Simulation summary

Calculations on the W2TaB6(10-17) surface [R-3m, No. 166] with DFT-r2SCAN yield a surface energy of 1.94 J/m2.
Calculations on the Ta4CuNa3O12(001) surface [P-4m2, No. 115] with DFT-r2SCAN yield a surface energy of 1.25 J/m2.
With DFT-r2SCAN, we obtain for the W3Nb6Ta(100) surface [P2_1/m, No. 11] a surface energy of 2.87 J/m2.
Calculations on the (11-21) surface of Ta2CoB3 [P6/mmm] (no spin) with DFT-r2SCAN yield a surface energy of 2.94 J/m2.